{"formula": "copper palladium telluride CuPdTe3", "sg": "#129", "xc": "r2SCAN+rVV10", "net magnetization [μ_B/atom]": 0.00}
{"formula": "Ni2Cu", "sg": "Immm", "xc": "r2SCAN", "average volume per atom [Å³/atom]": 10.8}
{"formula": "iron molybdenum oxide Fe4Mo3O14", "sg": "#132", "xc": "r2SCAN+U", "computed Eg^dir [eV]": 0.14}
{"formula": "PtSiO4", "sg": "#2", "xc": "r2SCAN", "computed band-gap energy [eV]": 1.91}
{"formula": "Ni-Pd-Cu compound Ni4Pd4Cu", "sg": "#107", "xc": "r2SCAN", "computed band-gap energy [eV]": 0.00}
{"formula": "ruthenium iodide RuI3", "sg": "#189", "xc": "r2SCAN", "average volume per atom [Å³/atom]": 36.0}
{"formula": "nickel hafnium oxide NiHfO3", "sg": "#148", "xc": "r2SCAN+U", "average volume per atom [Å³/atom]": 11.3}
{"formula": "(001) Tc4WTaZr4C5 surface", "sg": "#28", "xc": "PBEsol", "surface energy [J/m²]": 2.01}